monoclinic hafnium oxide in No. 14, complex of a tungsten atom occupying a hafnium lattice site and an oxygen vacancy, q = +2, S = 1, 3-coordinate O site, mean O–Hf distance 2.08 Å, near-C1 symmetry; PBEsol on HSE06 geometries; sum of Hf atomic spin populations 0.21 electrons; sum of O atomic spin populations 0.57 electrons; sum of W atomic spin populations 1.22 electrons
Hf(N(CH3)2)3(NH3)Cp adsorbed on Hf/N-terminated HfN(100); rev-vdW-DF2 (remark: some starts fell apart, so it may be short-lived); nearest surface N distance from adsorbate Hf 2.26 Å; shortest bond from adsorbate Hf to surface Hf 3.15 Å; nearest surface Hf distance from adsorbate N 2.29 Å; longest Hf–N bond in the adsorbed species 2.42 Å; longest C–N bond in the adsorbed species 1.48 Å; longest Hf–C bond in the adsorbed species 2.69 Å
atomic P adlayer on Al-terminated Ni2Al3(10-11), simulation cell of 1.21 nm² in the surface plane; rev-vdW-DF2; Φ at 10.8 adsorbates per nm² 5.28 eV; q_Bader per adsorbate (average, 10.8 nm⁻²) -0.86 e; Φ at 12.4 adsorbates per nm² 5.16 eV; q_Bader per adsorbate (average, 12.4 nm⁻²) -0.68 e; Φ at 13.2 adsorbates per nm² 5.18 eV; q_Bader per adsorbate (average, 13.2 nm⁻²) -0.71 e
hydroxylated hexagonal La2O3(0001) surface at a coverage of 10.0 OH nm⁻², O atom (bonded to C, and to La of the surface; accepting an H bond from O) of intact adsorbed acetylacetone (enol), adsorbate coverage of 0.83 per nm²; r2SCAN ΔSCF on r2SCAN+rVV10 geometries (remark: not checked against measurements; one of several forms of this termination; the surface is metastable, as it has a lower form; at best metastable, as a reacted form is lower; a bond of the surface opens; a little less sure, as it converged slowly); O 1s binding energy minus that of O bonded to C in gaseous acetylacetone -2.77 eV; final-state part of the O 1s core-level shift relative to O bonded to C in gas-phase Hacac -1.30 eV
Bi monomer on bare InP(110); HSE06+D3(BJ)//r2SCAN+rVV10 (remark: the same calculation in r2SCAN+rVV10 missed its lab check on metal adatoms); adatom adsorption energy, E_ads = E(slab+atom) − E(slab) − E(atom) -2.060 eV
dried amorphous SiO2, with strained, exposed Si and 1.4 free OH per nm², reaction O-H* + SiH3(NiPr2) → O-SiH3* + HNiPr2 (first ligand exchange), periodic cell with a 1.45 nm² cross section; rev-vdW-DF2//r2SCAN+rVV10 (remark: r2SCAN+rVV10 missed its lab check on barriers; a more strongly bound state lies off this path; may bind too strongly, as part of the slab is held; one patch of a glass that a learned potential made; the gas binds more strongly elsewhere, from where a barrier would be higher); reaction barrier with respect to the adsorbed initial state 0.19 eV
TS1 for Sn–O bond cleavage in Sn(OH)2F-OSn(OH)3 (SnO2 cluster model) by aqueous HF2⁻, 3 further explicit waters, etchant at 1 mol/L, a path on which the metal first binds the new group; at this point: Sn-F forms and H transfer; ωB97M-V/SMD//B3LYP-D4; Sn-O WBO (bond to leaving group) 0.41; IAO charge on the central Sn atom 2.01 e; IAO partial charge of the leaving oxygen atom -0.86 e; Sn-F WBO (bond being formed) 0.04
single Ge adatom on the W(211) surface; RPBE (remark: the same calculation in r2SCAN+rVV10 missed its lab check on barriers); lowest hopping diffusion barrier 0.426 eV; hopping diffusion barrier along the second easiest direction 1.343 eV
Si2H6 adsorbed on fluorinated bixbyite In2O3(111), with 3.4 bridging F per nm², coverage 0.56 per nm², intact; r2SCAN+rVV10 (remark: at best metastable, as a reacted form is lower in r2SCAN+rVV10; a bond of the surface opens; some Bader basins are ill defined); Bader net charge on the adsorbed molecule or its fragments 0.27 e
magnesium aluminate spinel, bismuth atom occupying a magnesium lattice site, at the chemical-potential limit giving the lowest formation energy, Δμ(Bi) = 0 eV, Δμ(Mg) = -3.96 eV (elemental references); r2SCAN with HSE06 band edges (remark: an unsure finite-size correction; not checked against measurements); formation energy at the VBM for charge state +3 -3.24 eV
(0001) surface of β-Si3N4 covered by 6.0 NH2 and 6.0 NH per nm², reaction Hf-N-H* + TiCl4 → Hf-N-TiCl3* + HCl (next cycle's ligand exchange; following N-H* + HfCl4 → N-HfCl3* + HCl and then N-HfCl3* + NH3 → N-HfCl2(NH2)* + HCl and then N-HfCl2(NH2)* + NH3 → N-HfCl(NH2)2* + HCl and then N-HfCl(NH2)2* + NH3 → N-Hf(NH2)3* + HCl; the grafted Hf is bonded to one N and two NH2 of the surface), 1.50 nm² slab cell; HSE06-D3(BJ)//r2SCAN+rVV10 (remark: r2SCAN+rVV10 missed its lab check on barriers; a higher saddle may lie on the way; a lower path may exist; the saddle covers only a later part of the step; the saddle may be that of another motion); forward barrier from the beginning of the reaction path 1.00 eV; ΔETS with reactants at infinite separation as reference -1.47 eV; energetic span of the reaction path, desorption included (largest rise from any state to a later one) 1.34 eV
amorphous In-Ga-Zn oxide (In:Ga:Zn = 4:1:1), In atom (bonded to 6 O; to 5 O without the defect; 2.66 Å from the defect) at an O vacancy (charge +2; the missing O was bonded to 2 In and 1 Ga; nearest metals In at 2.0 Å, Ga at 2.1 Å, In at 2.7 Å, Zn at 3.1 Å and Ga at 3.1 Å); HSE06 on r2SCAN geometries (remark: such values missed their lab check, which had only other elements; a learned potential made the glass); ¹¹⁵In quadrupolar coupling constant C_Q -281 MHz
clean (110) face of AlSb, reaction GaCl3(g) → GaCl2* + Cl* (dissociative adsorption; GaCl2 goes to the Sb atom and Cl to the Al atom) at two bonded surface atoms (bare Al and bare Sb), 1.61 nm² slab cell; r2SCAN+rVV10 (remark: other bonds change too); difference in zero-point energy between the product and the separated reactants (product minus reactants) 0.02 eV
rhombohedral perovskite lanthanum aluminate, iron atom occupying an aluminum lattice site, ground-state structure at each charge state q; DFT-r2SCAN (remark: rough, as the host's stress is far from linear; not checked against measurements); V_rel (q = -1, EF = VBM) 10.4 Å³; relaxation volume at charge -1, Fermi level at the bottom of the conduction band 11.3 Å³
amorphous In-Ga-Zn-O (In:Ga:Zn = 2:1:2), random O atom, non-defective; r2SCAN with half a core hole (remark: such values missed their lab check; a learned potential made the glass); mean O K-edge centroid energy for 56 sites (528–548 eV window, 1 eV broadening, calibrated against the experimental ZnO peak) 538.73 eV; min E_centroid across 56 sites for O K-edge XAS (528–548 eV, 1 eV broadening, calibrated on the measured ZnO peak) 538.05 eV; centroid energy Ec of the O K-edge X-ray absorption spectrum (integration window 528–548 eV, 1 eV broadening, measured ZnO peak as energy calibrant, largest value for 56 sites) 539.51 eV; 1-standard-deviation spread in the center of gravity of the O K-edge absorption spectrum over 56 sites 0.35 eV; O K-edge XAS centroid (528–548 eV, 1 eV broadening, calibrated to the measured ZnO peak), averaged over the 5 sites bonded to 2 Ga and 1 Zn 539.17 eV
monoclinic zirconia, complex of a fluorine atom occupying an oxygen lattice site and a germanium atom occupying a zirconium lattice site, charge 0, spin 1/2, on the O site with 3 Zr at a mean 2.09 Å, about C1 symmetry, nucleus: O with 3 Zr at 2.11 to 2.19 Å, 2.43 Å from the atom with the most spin; DFT-HSE06 (remark: this charge is never the stable one); ¹⁷O A-tensor eigenvalue of smallest magnitude -25.5 MHz; intermediate-magnitude principal value of the ¹⁷O hyperfine tensor -25.6 MHz; ¹⁷O HFC principal value Aii (greatest in magnitude) -48.6 MHz; core-polarization contribution to the ¹⁷O isotropic hyperfine coupling constant 5.81 MHz
amorphous Si46N32C26H28 (SiCN:H, [H] = 21 at.%), reaction Si-C + HCl → Si-Cl + H-C of one molecule with one Si-C bond, at one 1.94 Å bond picked for a low transition state, with the attacked Si bonded to 2 N and 2 C, and the leaving C to 4 Si at angles of 85°, 91° and 134° to the bond, before the molecule comes; r2SCAN+rVV10 (remark: the glass is a bond-switching model); Bader charge on the attacked Si atom 2.92 e; Bader effective charge of the departing C atom -2.85 e
amorphous In-Ga-Zn-O (In:Ga:Zn = 5:1:6), O atom (neighbours Zn at 2.05 Å (which has 4 O), In at 2.15 Å (6 O), In at 2.20 Å (5 O), In at 2.31 Å (5 O); 3.27 Å from the defect) at an O vacancy holding one H (charge 0; as H on metal; the missing O was bonded to 1 In, 1 Ga and 2 Zn; nearest metals Ga at 1.6 Å, In at 2.0 Å, Zn at 2.6 Å, Zn at 2.7 Å and Zn at 2.7 Å); HSE06 on r2SCAN geometries (remark: a learned potential made the glass; it may ionize in a larger cell; this form is never the stable one in HSE06); spin-up minus spin-down s-electron count in the atomic PAW sphere 0.007 electrons; p contribution to the atom's net spin in its projector augmented-wave (PAW) sphere 0.051 electrons
first intermediate in the aqueous cleavage of the Si-Si bond of Si(OH)2-Si on an edge of a ten-atom cage cut from silicon and capped with H, as on a (100) face (a cluster model of silicon) by F⁻ with NH4⁺, 3 further explicit waters, etchant at 1 mol/L, its parts already together, associative path; at this point: adduct; B3LYP-D4/C-PCM; interatomic distance r(Si-Si) for the bond to the departing group 2.453 Å; Si–F distance to the incoming group 1.809 Å; angle between the newly formed bond and the leaving-group bond 171 degrees
near-interface carbon interstitial in SiO2/4H-SiC(1-100), 1.2 Å from interface 2 on the a-SiO2 side, q = +2: 1 C + 3 Si neighbours, q = -2: 4 Si neighbours; HISS (remark: one site in one model; includes a wider rearrangement of the stack; its rebonding leaves an atom further out short of a bond; the defect moves or rebonds away from this site; its depth differs with its charge; the same calculation in HSE06 missed its lab check); position of the +2/+1 charge transition level relative to the valence-band maximum of 4H-SiC 0.15 eV
elementary step Pt(CH3)2(CO)2* + * → Pt(CH2)(CH3)(CO)2* + H* on Pt(111); rev-vdW-DF2 (remark: this method puts whole depositions too far uphill; a bond is so stretched that an adsorbate may be little more than its pieces; a ligand is bound by another atom than usual); ΔEr (each adsorbed species calculated separately) -0.31 eV
reaction H2* + F* → HF* + H* on Ru/Si-terminated CsCl-type RuSi(110) precovered with 15.4 F per nm², simulation cell of 0.97 nm² in the surface plane; r2SCAN+rVV10//rev-vdW-DF2 (remark: not checked against measurements; the surface itself rearranges; the layer rearranges into a lower form than its reference; an adsorbed state may be short-lived; the layer has a lower arrangement that the search missed; the search may have missed a lower arrangement of the layer; may include a further rebuilding of the surface; the layer is metastable); ΔEr (each adsorbed species calculated separately) -0.52 eV
the aqueous cleavage of the Si-N bond of SiF3-NHSi(CH3)3 (a cluster model of SiCN) by acid hydrolysis with H3O⁺, 3 further explicit waters, etchant at 1 mol/L, associative path; r2SCAN-D4/SMD//B3LYP-D4 (remark: this method missed its lab check; the change with temperature is unreliable; probably too high, as the hydronium must stay beside the bond; ωB97M-V's Si-N barriers are far below those from measured etch rates); log₁₀(k_TST/s⁻¹) per bond (80 °C, [etchant] = 1 M) 4.0; log₁₀(k_TST/s⁻¹) per bond (160 °C, [etchant] = 1 M) 3.7
reaction Rh(CH2CHCHCH2)(Cp)* → Rh(Cp)* + CH2CHCHCH2* on Rh(211) precovered with 7.9 NH per nm², simulation cell of 1.78 nm² in the surface plane; RPBE//rev-vdW-DF2 (remark: it binds differently on the clean surface); transition-state destabilisation relative to the clean surface, both energies referenced to the gas (positive = less stable) 3.56 eV